First-principles data

orthorhombic red lead (space group Pbam, #55), point defect Ge_Pb (site 2 of 2), 1 in 12 by rSCAN (remark: doubtful: it includes the strain energy of another functional's geometry) -> substitutional energy 0.45 eV
rhombohedral TiTa3O6 (space group R-3, #148), point defect S_O (4-fold site), 1 in 24 by HSE06 (remark: doubtful: it includes the strain energy of another functional's geometry) -> substitutional energy 3.39 eV
HgTe (space group F-43m), Mn substituting for Hg, 1 in 16 by r2SCAN -> substitutional energy -0.76 eV
fcc zirconium, point defect W_Zr, 1 in 27 by r2SCAN -> substitutional energy 1.30 eV
scheelite-type calcium molybdate, point defect Rh_Ca, 1 in 8 by PBEsol -> substitutional energy 8.93 eV
monoclinic K2YSbSe4 (space group P2/m, #10), point defect P_Se (next to 1 Sb and 2 Y), 1 in 16 by LDA (remark: doubtful: it includes the strain energy of another functional's geometry) -> substitutional energy 2.51 eV
hexagonal Mn3SnGe2 (space group P6/mmm, #191), point defect Al_Sn, 1 in 6 by vdW-DF2 (remark: doubtful: it includes the strain energy of another functional's geometry) -> substitutional energy -0.57 eV
cubic silver tetracyanoborate (space group P-43m, #215), point defect P_N, 1 in 16 by PBEsol -> substitutional energy 1.67 eV
monoclinic Ca2Co3O8 (space group C2/m, #12), point defect N_O (site 1 of 3), 1 in 16 by r²SCAN+rVV10 (remark: doubtful: it includes the strain energy of another functional's geometry) -> substitutional energy 3.67 eV
orthorhombic Ta3B4 (space group Immm, #71), point defect Re_Ta (7-fold site), 1 in 15 by MACE-MPA-0 (machine-learned potential) -> substitutional energy 1.14 eV
cubic Ti4C3N (space group Pm-3m, #221), point defect O_N, 1 in 4 by LDA (remark: doubtful: it includes the strain energy of another functional's geometry) -> substitutional energy -1.84 eV
pyrite-type SiN2, point defect Zn_Si, 1 in 16 by SevenNet-l3i5 (machine-learned potential) -> substitutional energy 3.02 eV
TiRuP (space group P31m), S substituting for P (next to 6 Ru and 3 Ti), 1 in 9 by MACE-MPA-0 (machine-learned potential) -> substitutional energy 1.07 eV
Cu2MoBr6, point defect Cl_Br in a sheet, 1 in 24 by r2SCAN (remark: doubtful: it includes the strain energy of another functional's geometry) -> substitutional energy -0.33 eV
tetragonal Ba2SrMg (space group P4/mmm, #123), point defect In_Mg, 1 in 8 by r²SCAN+SOC (remark: doubtful: it includes the strain energy of another functional's geometry) -> substitutional energy -1.14 eV
fcc iron (space group Fm-3m, #225), point defect Cd_Fe, 1 in 27 by r2SCAN -> substitutional energy 1.13 eV